Computed values

Q: What does PBE give for the (010) surface of orthorhombic NiSiTi [Pnma, orthorhombic] (3.7 Å film)?
A: The density of states within about 0.2 eV of the Fermi level is 0.880 states/eV per atom.

Q: What does PBEsol give for β-MoNi$_4$?
A: The density of states within about 0.2 eV of the Fermi level is 1.070 states/eV per atom.

Q: What does r2SCAN give for the (110) surface of Mn [Fm-3m, cubic] (13.5 Å film) (remark: doubtful)?
A: The density of states within about 0.2 eV of the Fermi level is 1.317 states/eV per atom.

Q: What does PBEsol+D3(BJ) give for the (0001) surface of In [P6$_3$/mmc, hexagonal] (5.5 Å film)?
A: The density of states within about 0.2 eV of the Fermi level is 0.618 states/eV per atom.